Calculated properties

We ran r²SCAN+rVV10 on PbPdHf in P4/nmm and found that its formation energy from the elements is -0.3 eV per atom. We ran r²SCAN+rVV10 on BaTe2O7 in I4/mmm (no spin) and found that its formation energy from the elements is -1.3 eV per atom. When LaTlO2 in R-3m is calculated with DFT (r2SCAN), the formation energy from the elements is -2.5 eV per atom. When ScEuF5 in Immm is calculated with DFT (r2SCAN), the formation energy from the elements is -4.1 eV per atom. Measurements on RbBO2 (R-3c) find a formation enthalpy of -232 kcal/mol, or -2.515 eV/atom (298 K). We ran DFT (r2SCAN) on RbBO2 in R-3c and found that its formation energy from the elements is -2.4 eV per atom. We ran DFT (r2SCAN) on LaPrMg4 in F-43m and found that its formation energy from the elements is -0.1 eV per atom. As measured, Ga2O3 (C2/m) has a formation enthalpy of -1100 kJ/mol (298 K). We ran r²SCAN+rVV10 on corundum-type gallium oxide and found that its formation energy from the elements is -2.1 eV per atom. We ran DFT (r2SCAN) on Gd5P7 in C2/m and found that its formation energy from the elements is -1.4 eV per atom.